Simulation summary

Crystal, Case, Theory, Remark, Defect-induced initial-state Ti 2p core-level shift for one atom 2.1 Å from the defect center [eV], Initial-state Ti 2p BE shift due to the defect for the atom with the lower of 2 distinct values 2.2 Å from its center [eV], Initial-state Ti 2p BE shift due to the defect for the atom with the higher of 2 distinct values 2.2 Å from its center [eV], Defect-induced initial-state Ti 2p binding-energy shift averaged over 2 atoms 2.3 Å from the defect center [eV], "Mean defect-induced chemical shift of the nitrogen 1s binding energy (initial state, 2 atoms, lower-valued of 2 environments at 2.9 Å from the defect centre) [eV]", Mean initial-state N 1s core-level shift (CLS) in binding energy due to the defect for 3 atoms at 2.9 Å from its centre (higher in value of 2 inequivalent sets there) [eV]
TiN(001)/amorphous SiO₂/TiN(001) with an excess of 1.7 O atoms nm⁻², "O on N's site (in the electrode's outer plane; nearest its centre are O at 0.0 Å, Ti at 2.1 Å and Ti at 2.2 Å) in a stack", PBEsol on r2SCAN geometries, atoms' shifts narrowly missed their lab check; one small model of the interface, 0.10, 0.01, 0.08, 0.06, 0.00, 0.04